MgCdS2 [Cm, monoclinic]; hybrid DFT (HSE06); mean bond length at the Cd site for 4-fold coordination: 2.542 angstrom
Zn3CdHg4Te8 [Cm]; DFT (PBEsol); mean bond length at the Cd site for 4-fold coordination: 2.807 angstrom; mean bond length at the Zn site for 4-fold coordination: 2.679 angstrom
Mg4CdBeS3Te3 [Cm, monoclinic]; DFT (r2SCAN); mean bond length at the Cd site for 4-fold coordination: 2.627 angstrom; mean bond length at the Mg site for 4-fold coordination: 2.643 angstrom
Cd5Hg7S10Se2 [Pm]; DFT (r2SCAN); mean bond length at the Cd site for 4-fold coordination: 2.566 angstrom; mean bond length at the Hg site for 4-fold coordination: 2.591 angstrom
Zn3CdSe4 [Amm2, orthorhombic]; hybrid DFT (HSE06); mean bond length at the Cd site for 4-fold coordination: 2.627 angstrom
Mg4CdHg5Te10 [C2, monoclinic]; hybrid DFT (HSE06); mean bond length at the Cd site for 4-fold coordination: 2.840 angstrom; mean bond length at the Hg site for 4-fold coordination: 2.842 angstrom
Hg6Zn5CdSe4Te8 [Fmm2, orthorhombic]; DFT (r2SCAN); mean bond length at the Cd site for 4-fold coordination: 2.810 angstrom
MgCd2ZnS3Te [Pm]; DFT (PBEsol); mean bond length at the Cd site for 4-fold coordination: 2.560 angstrom; mean bond length at the Mg site for 4-fold coordination: 2.549 angstrom
Cd4HgS2Se3 [Cm, monoclinic]; DFT (r2SCAN); mean bond length at the Cd site for 4-fold coordination: 2.616 angstrom; mean bond length at the Hg site for 4-fold coordination: 2.631 angstrom